{"compound": "LaNiNb2N4", "space_group": "Cmcm, #63", "method": "DFT-r2SCAN", "energy of formation [eV per atom]": -1.13}
{"compound": "Hf3Mn2Ag", "space_group": "P4/mmm", "method": "DFT-r2SCAN", "shear modulus [GPa]": 60.9, "Young's modulus [GPa]": 160, "Poisson ratio": 0.31, "density [g/cm³]": 12.3, "hydrostatic bulk modulus [GPa]": 143, "universal anisotropy index": 0.38}
{"compound": "SrCa2Ir", "space_group": "Pnma, #62", "method": "DFT-r2SCAN", "states at the Fermi level [per eV per atom]": 0.55}
{"compound": "Na4CaU3N8", "space_group": "R-3m", "method": "DFT-r2SCAN", "electrons per atom (filled shells, U 6d)": 2.1, "band centre from the valence band top (filled shells, U 6d) [eV]": -2.83, "electrons per atom (filled shells, U 5f)": 2.6, "band centre from the valence band top (filled shells, U 5f) [eV]": -1.47, "electrons per atom (filled shells, N 2p)": 3.9, "band centre from the valence band top (filled shells, N 2p) [eV]": -1.93}